{"compound": "monoclinic Mg2CrI6", "space_group": "#12", "method": "DFT-HSE06", "sizes of the largest moments within atomic spheres (Cr) [μB]": 3.73}
{"compound": "monoclinic SrLaMnTiO6", "space_group": "#7", "method": "DFT-HSE06", "sizes of the largest moments within atomic spheres (Mn) [μB]": 3.27}
{"compound": "hexagonal NbS2", "space_group": "#194", "method": "DFT-HSE06", "sizes of the largest moments within atomic spheres (Nb) [μB]": 0.45}
{"compound": "triclinic C24H18CuN8O2", "space_group": "#2", "method": "DFT-HSE06", "sizes of the largest moments within atomic spheres (Cu) [μB]": 0.67}
{"compound": "tetragonal Mg6CrVO8", "space_group": "#123", "method": "DFT-HSE06", "sizes of the largest moments within atomic spheres (Cr) [μB]": 3.19, "sizes of the largest moments within atomic spheres (V) [μB]": 2.19}
{"compound": "triclinic Ra2Cu2VF12", "space_group": "#2", "method": "DFT-HSE06", "sizes of the largest moments within atomic spheres (Cu) [μB]": 0.81, "sizes of the largest moments within atomic spheres (V) [μB]": 0.77}
{"compound": "monoclinic FeHfCl6", "space_group": "#15", "method": "DFT-HSE06", "sizes of the largest moments within atomic spheres (Fe) [μB]": 3.62}
{"compound": "triclinic CuZnCl4", "space_group": "#2", "method": "DFT-HSE06", "sizes of the largest moments within atomic spheres (Cu) [μB]": 0.66}